First-principles data

the first transition state in the aqueous cleavage of the Si-Ge bond of Si(OH)3-Ge(SiH3)3 (a cluster model of SiGe) by water (3 further explicit waters, in pure water, associative path; at this point: Si-O forms) was studied in B3LYP-D4/C-PCM, where its Si–Ge distance to the leaving group equals 2.387 Å, its imaginary frequency (absolute value) equals 121 cm^-1, its Si-O distance (forming bond) equals 2.308 Å and its ∠(forming bond, bond to LG) equals 83 °. the third transition state in the aqueous cleavage of the Si-Ge bond of SiH(OH)2-GeH3 (a cluster model of SiGe) by F⁻ with NH4⁺ (3 further explicit waters, etchant at 1 mol/L, its parts already together, associative path; at this point: H transfer) was studied in B3LYP-D4/C-PCM, where its Si–Ge distance to the leaving group equals 4.127 Å and its imaginary frequency (absolute value) equals 1270 cm^-1. TS2 of HO2⁻-mediated oxidation of the Si-Ge bond in the Si(OH)2F-GeH3 cluster (SiGe model) in aqueous solution (3 further explicit waters, etchant at 1 mol/L, multistep oxidation; at this point: Ge-O forms, Si-Ge breaks and O-O breaks) was studied in B3LYP-D4/C-PCM, where its Si–Ge distance to the leaving group equals 2.537 Å and its imaginary frequency (absolute value) equals 437 cm^-1. the third transition state in the aqueous cleavage of the Si-Ge bond of SiH(OH)2-GeH3 (a cluster model of SiGe) by NH2O⁻ (3 further explicit waters, etchant at 1 mol/L, associative path; at this point: H transfer) was studied in B3LYP-D4/C-PCM, where its Si–Ge distance to the leaving group equals 4.188 Å and its imaginary frequency (absolute value) equals 1378 cm^-1.